First-principles data

With LDA on r²SCAN+rVV10 geometries, we obtain for a free-standing (211) film of 5 cation layers cut from antipolar orthorhombic (Pbca) HfO2 (indexed on a 10.0 × 5.2 × 5.0 Å cell, at -1.5% biaxial strain, bare) (remark: not checked against measurements) a surface formation energy (mean of both faces, relative to the equally strained crystal) of 1.5 J/m², a ΔE vs. unstrained bulk m-phase (P21/c) of 430.0 meV per cation, an energy of the bulk counterpart under the same strain above the strain-free bulk P21/c phase of 29.9 meV per cation and a magnitude of the vacuum-level step across the film of 0.00 eV.